Computed values

crystal & space group & case & functional & remark & formation energy E_f [eV] \\
\hline
Al7As2Sb5 & Cm & neutral Al vacancy (site 7 of 7), 42-atom cell, from the pure elements & AM05 & doubtful: it includes the strain energy of another functional's geometry & 2.29 \\
La2Au4AgGe3 & P-4m2, No. 115 & neutral germanium on the gold site (site 2 of 3), vs. pure elements, 30 atoms/cell & DFT (r2SCAN) & - & 0.90 \\